Computed values

Within transition-state theory on optB88-vdW//r2SCAN+rVV10, the reaction O-H* + Mo(NtBu)2(NMe2)2 → O-Mo(NtBu)2(NMe2)* + HNMe2 (Mo(NtBu)2(NMe2)2 = bis(tert-butylimido)bis(dimethylamido)molybdenum) at a full inhibitor layer of butylphosphonic acid (bound by BuPO3H2 + OH* → PC4H10O3* + H2O; 3.4 per nm²) on amorphous SiO2 with 4.1 OH per nm² (1.45 nm² cell, gas at 10 Pa) (remark: not checked against measurements; from a constrained structure, not a true saddle; one patch of a glass that a learned potential made; the final products' energy is unknown; the slab has a lower form; with estimated vibrations) is found to have a log10 of the net rate per site in s⁻¹ at 150 °C, ignoring competing reactions of -52.9, a log10 of the net rate per site in s⁻¹ at 250 °C, ignoring competing reactions of -44.3 and a log10 of the net rate per site in s⁻¹ at 350 °C, ignoring competing reactions of -38.5.

Within transition-state theory on HSE06-D3(BJ)//r2SCAN+rVV10, the reaction OH* + aniline → NHPh* + H2O on (-111) facet of monoclinic HfO2 bearing 2.3 terminal and 2.3 bridging hydroxyl (OH) groups per square nanometer (surface cell area 1.31 nm², p = 10 Pa) (remark: r2SCAN+rVV10 missed its lab check on sticking probabilities; a lower path may exist; an unconfirmed saddle; with estimated vibrations) is found to have a log10 of the net rate per site in s⁻¹ at 150 °C, ignoring competing reactions of -3.2, a log10 of the net rate per site in s⁻¹ at 250 °C, ignoring competing reactions of 0.6, a log10 of the net rate per site in s⁻¹ at 350 °C, ignoring competing reactions of 2.5 and a log10 of the net rate per site in s⁻¹ at 450 °C, ignoring competing reactions of 2.5.

The reaction aniline → NHPh* + H* (by N-H scission) on bare Cu(110) (1.08 nm² cell, gas at 10 Pa) was studied in transition-state theory on optB88-vdW//r2SCAN+rVV10 (remark: r2SCAN+rVV10 missed its lab check on sticking probabilities; assumes that the H is carried off), where its log10 of the net rate per site in s⁻¹ at 150 °C, ignoring competing reactions equals -0.1, its log10 of the net rate per site in s⁻¹ at 250 °C, ignoring competing reactions equals 0.1, its log10 of the net rate per site in s⁻¹ at 350 °C, ignoring competing reactions equals 0.0 and its log10 of the net rate per site in s⁻¹ at 450 °C, ignoring competing reactions equals 0.0.

Within transition-state theory on optB88-vdW//r2SCAN+rVV10, the reaction Ru(tmm)(CO)3 → C7H5O3Ru* + H* (by C-H scission; Ru(tmm)(CO)3 = tricarbonyl(trimethylenemethane)ruthenium) at a full inhibitor layer of butanal (bound by butanal → C4H7O* + ½ H2; 4.0 per nm²) on W(110) (clean surface) (surface cell area 1.48 nm², p = 10 Pa) (remark: not checked against measurements; an unconfirmed saddle; assumes that the H is carried off; the inhibitors move aside, over an unknown barrier; with estimated vibrations) is found to have a log10 of the net rate per site in s⁻¹ at 150 °C, ignoring competing reactions of -23.2, a log10 of the net rate per site in s⁻¹ at 250 °C, ignoring competing reactions of -19.4 and a log10 of the net rate per site in s⁻¹ at 350 °C, ignoring competing reactions of -16.8.

The reaction O-H* + HfCp2Me2 → O-Hf(C5H5)Me2* + CpH (HfCp2Me2 = bis(cyclopentadienyl)dimethylhafnium) on β-Si3N4(0001) surface terminated with 6.0 OH nm⁻² and 6.0 NH nm⁻² (surface cell area 1.50 nm², p = 10 Pa) was studied in transition-state theory on ωB97M-V//r2SCAN+rVV10 (remark: r2SCAN+rVV10 missed its lab check on sticking probabilities; the slab has a lower form; with estimated vibrations), where its log10 of the net rate per site in s⁻¹ at 150 °C, ignoring competing reactions equals -14.6, its log10 of the net rate per site in s⁻¹ at 250 °C, ignoring competing reactions equals -12.2, its log10 of the net rate per site in s⁻¹ at 350 °C, ignoring competing reactions equals -10.5 and its log10 of the net rate per site in s⁻¹ at 450 °C, ignoring competing reactions equals -9.2.

Within transition-state theory on optB88-vdW//r2SCAN+rVV10, the reaction C6H5* + H2 → C6H6 + H* at a full inhibitor layer of benzenethiol (bound by PhSH → C6H5* + S* + ½ H2; 2.0 per nm²) on Mo(110) (clean surface) (surface cell area 1.54 nm², p = 10 Pa) (remark: r2SCAN+rVV10 missed its lab check on layers' densities and losses; a lower path may exist; the loss may only thin the layer; the saddle may be that of another motion) is found to have a log10 of the net rate per site in s⁻¹ at 150 °C, ignoring competing reactions of -6.6, a log10 of the net rate per site in s⁻¹ at 250 °C, ignoring competing reactions of -2.0, a log10 of the net rate per site in s⁻¹ at 350 °C, ignoring competing reactions of 0.8 and a log10 of the net rate per site in s⁻¹ at 450 °C, ignoring competing reactions of 1.5.

Within transition-state theory on HSE06-D3(BJ)//r2SCAN+rVV10, the reaction O-H* + Hf(NMe2)4 → O-Hf(NMe2)3* + HNMe2 (Hf(NMe2)4 = tetrakis(dimethylamido)hafnium) at a full inhibitor layer of bis(dimethylamino)dimethylsilane (bound by SiMe2(NMe2)2 + H* → SiC4H12N* + C2H7N; 1.4 per nm²) on Cu2O(100) with 5.6 bridging OH/nm² (model of native copper oxide) (surface cell area 1.43 nm², p = 10 Pa) (remark: not checked against measurements; an unconfirmed saddle; with estimated vibrations) is found to have a log10 of the net rate per site in s⁻¹ at 150 °C, ignoring competing reactions of -1.2, a log10 of the net rate per site in s⁻¹ at 250 °C, ignoring competing reactions of -2.0 and a log10 of the net rate per site in s⁻¹ at 350 °C, ignoring competing reactions of -2.5.

Within transition-state theory on optB88-vdW//r2SCAN+rVV10, the reaction HfCp2Cl2 → C10H9Cl2Hf* + H* (by C-H scission; HfCp2Cl2 = dichlorobis(cyclopentadienyl)hafnium) at a full inhibitor layer of acetylacetone (enol) (bound by Hacac → C5H7O2* + ½ H2; 2.5 per nm²), less one molecule per cell, on Ru(0001) (clean surface) (surface cell area 1.57 nm², p = 10 Pa) (remark: not checked against measurements; assumes that the H is carried off; with estimated vibrations) is found to have a log10 of the net rate per site in s⁻¹ at 150 °C, ignoring competing reactions of 1.0, a log10 of the net rate per site in s⁻¹ at 250 °C, ignoring competing reactions of 0.7 and a log10 of the net rate per site in s⁻¹ at 350 °C, ignoring competing reactions of 0.4.

Within transition-state theory on HSE06-D3(BJ)//r2SCAN+rVV10, the reaction C4H12NSi* + H2O → C4H13NOSi + H* at a full inhibitor layer of bis(dimethylamino)dimethylsilane (bound by SiMe2(NMe2)2 + H* → SiC4H12N* + C2H7N; 1.8 per nm²) on amorphous Al2O3 with 7.2 OH per nm² (1.11 nm² cell, gas at 10 Pa) (remark: r2SCAN+rVV10 missed its lab check on layers' densities and losses; a higher saddle may lie on the way; one patch of a glass that a learned potential made; the slab has a lower form; with estimated vibrations) is found to have a log10 of the net rate per site in s⁻¹ at 150 °C, ignoring competing reactions of -14.7, a log10 of the net rate per site in s⁻¹ at 250 °C, ignoring competing reactions of -11.8, a log10 of the net rate per site in s⁻¹ at 350 °C, ignoring competing reactions of -9.8 and a log10 of the net rate per site in s⁻¹ at 450 °C, ignoring competing reactions of -8.4.

Within transition-state theory on optB88-vdW//r2SCAN+rVV10, the reaction O-[C5H13O2Si]* + MoCl5 → O-MoCl4* + [C5H13O2Si]Cl at a full inhibitor layer of trimethoxy(propyl)silane (bound by Si(nPr)(OMe)3 + H* → SiC5H13O2* + CH4O; 1.8 per nm²) on O-terminated TiN(111) with 1 ML O on the sites of the next N layer and H on 1/3 of the O atoms (surface cell area 1.62 nm², p = 10 Pa) (remark: not checked against measurements; each molecule is taken to wait as the bound ion; the adsorbed precursor is ionized, so this holds only at about one per cell; with estimated vibrations) is found to have a log10 of the net rate per site in s⁻¹ at 250 °C, ignoring competing reactions of -8.2, a log10 of the net rate per site in s⁻¹ at 400 °C, ignoring competing reactions of -3.7 and a log10 of the net rate per site in s⁻¹ at 550 °C, ignoring competing reactions of -2.8.

Within transition-state theory on HSE06-D3(BJ)//r2SCAN+rVV10, the reaction Si2H6 → SiH3* + SiH3* on Si(100)-p(2×2) (bare surface, buckled dimers) (surface cell area 1.18 nm², p = 10 Pa) (remark: r2SCAN+rVV10 missed its lab check on sticking probabilities; a lower path may exist; an approximate top, which may be no true saddle) is found to have a log10 of the net rate per site in s⁻¹ at 150 °C, ignoring competing reactions of 1.5, a log10 of the net rate per site in s⁻¹ at 250 °C, ignoring competing reactions of 1.4, a log10 of the net rate per site in s⁻¹ at 350 °C, ignoring competing reactions of 1.4 and a log10 of the net rate per site in s⁻¹ at 450 °C, ignoring competing reactions of 1.4.